Calculated properties

Formula; Symmetry; Case; Method; Remark; Result
2H-MoS2; P6_3/mmc; Si at an interstitial site; r2SCAN+rVV10 with HSE06 band edges; a lower state may be missing; "(2+/1+) thermodynamic transition level above the valence band edge 0.83 eV; (2+/1+) thermodynamic transition level below the conduction band edge 0.65 eV"
wurtzite GaN with B on 4.17% of the cation sites; -; (0001) film at +1% biaxial strain, one quasi-random Ga46B2N48 cell; DFT-PBEsol; not checked against measurements; "a 3.187 Å; c-axis lattice parameter 5.120 Å"
bare Mo(110); -; "reaction [C5H7O2]* + Mo(cht)(CO)3 → [C5H7O2]Mo(cht)(CO)2* + CO (Mo(cht)(CO)3 = tricarbonyl(cycloheptatriene)molybdenum) at a full inhibitor layer of acetylacetone (enol) (bound by Hacac → C5H7O2* + ½ H2; 3.3 per nm²), 1.54 nm² cell, gas at 10 Pa"; transition-state theory on optB88-vdW//r2SCAN+rVV10; "not checked against measurements; an unconfirmed saddle; with estimated vibrations"; "Arrhenius activation energy for reaction from the adsorbed state (250 °C) 1.98 eV; log10 of the rate constant from the adsorbed state in s⁻¹ at 250 °C -9.4; log10 of the backward rate constant (s⁻¹) at 250 °C 12.2; log10 of the reaction probability at 250 °C -20.6"
Si(111) with a full layer of H, one on each top Si atom; -; etch step (*Si)GeH2F + HF(g) → *SiH + GeH2F2(g) (HF breaking the last Ge-Si back bond), 1.15 nm² supercell; rev-vdW-DF2//r2SCAN+rVV10; not checked against measurements; "adsorption energy before reaction (negative if bound) -0.38 eV; E_rxn, isolated reactants to isolated products -0.14 eV; reaction energy before product desorption, relative to the separated reactants -0.25 eV; ΔE_des of the gaseous product 0.11 eV"
an O vacancy with added NH near the interface of amorphous HfO2 on amorphous InGaZn4O7; -; 0.6 Å into the amorphous InGaZn4O7 from interface 1; HISS; "one site in one model; a nearby site is lower; a lower state of another sort isn't counted; includes a wider rearrangement of the stack; a lower structure may be missing; the passivant doesn't stay bonded at the defect; not checked against measurements"; "passivation reaction energy (negative if exothermic) exchanging atoms with N2 molecules and H2 molecules, Fermi level at mid-gap of amorphous InGaZn4O7 0.61 eV; passivation energy, NH3 in and H2 out, exothermic < 0, Fermi level at amorphous InGaZn4O7 mid-gap 1.84 eV"
pristine TiN(100); -; "bis(ethylcyclopentadienyl)ruthenium adsorbed on a full inhibitor layer of butyltrihydroxysilane (bound by Si(nBu)(OH)3 → SiC4H11O3* + ½ H2; 5.6 per nm²), 10 Pa gas pressure, 1.78 nm² cell"; transition-state theory on r2SCAN+rVV10; "not checked against measurements; its electronic state is in doubt; with estimated vibrations"; log10(θ) at adsorption-desorption equilibrium for the intact molecule, 250 °C, reactions ignored -10.5
4H-SiC; -; pair made of a substitutional P impurity at the Si site and a substitutional N impurity at the C site, 4H structure, charge state 0, at the carbon site coordinated by 4 Si at 1.88 to 1.90 Å and the silicon site coordinated by 4 C at 1.88 to 1.89 Å; DFT (r2SCAN); such values missed their lab check; "mean initial-state C 1s binding energy shift of 2 atoms at 4.1 Å from the defect centre, relative to the pristine crystal -0.08 eV; initial-state chemical shift of the carbon 1s binding energy for one atom 4.3 Å from the centre of the defect, referenced to the perfect lattice -0.09 eV; initial-state chemical shift of the carbon 1s binding energy for one atom 5.3 Å from the centre of the defect, referenced to the perfect lattice -0.17 eV"
freestanding (100)-oriented tetragonal HfO2 (P42/nmc) thin film with a thickness of 4 cation layers; -; indexed with a = 3.6 Å, b = 3.6 Å, c = 5.2 Å, no adsorbates; r2SCAN+rVV10; "not checked against measurements; the film left that phase as it relaxed, and what it became depends on the search"; "surface excess energy per unit area relative to the parent crystal, averaged over both sides 1.528 J m-2; ΔE vs. bulk monoclinic (P21/c) 1004.5 meV per cation; magnitude of the vacuum-level step across the film 0.00 eV"
methylated amorphous SiO2 with 2.8 Si-CH3/nm² and 1.4 OH/nm² (model of SiOCH); -; reaction O-H* + SnCl4 → O-SnCl3* + HCl, surface cell area 1.45 nm²; r2SCAN+rVV10; "not checked against measurements; one patch of a glass that a learned potential made; the slab may have a lower form"; "E(adsorbed products) − E(separated reactants) -0.03 eV; ΔE, separated reactants → separated products 0.29 eV; energy required to desorb the gaseous product 0.32 eV"
gas-phase reaction TiF4(SMe2) → TiF4 + Me2S; -; -; a collision-limit estimate on PBE0-D3(BJ); not checked against measurements; "log10 of the upper-bound first-order rate constant (s⁻¹) in the high-pressure limit at 200 °C 11.7; log10 of the upper-bound first-order rate constant (s⁻¹) in the high-pressure limit at 300 °C 12.7"
SiOC(CF3)(CHC(CF3)(O)) adsorbed on the Ir (111) facet; -; -; rev-vdW-DF2; some starts fell apart, so it may be short-lived; "closest O(ads)–Ir(surf) contact 2.04 Å; closest C(ads)–Ir(surf) contact 2.17 Å; closest Si(ads)–Ir(surf) contact 2.31 Å; maximum O-C bond length within the adsorbate 1.47 Å; maximum C-C bond length within the adsorbate 1.55 Å; O–Si bond length in the adsorbate 1.66 Å"
amorphous In-Ga-Zn-O (In:Ga:Zn = 1:3:2); -; "O atom (bonded to 1 Ga and 3 Zn; to 4 Zn without the defect; 3.45 Å from the defect) at interstitial H (charge +1; as a hydroxyl; nearest metals Ga at 2.5 Å, Zn at 2.7 Å, In at 2.8 Å, Ga at 3.4 Å and Ga at 3.4 Å)"; DFT (r2SCAN); "such values missed their lab check; a learned potential made the glass"; "C_Q (e²qQ/h) of ¹⁷O 5.04 MHz; quadrupolar asymmetry parameter ηQ 0.51"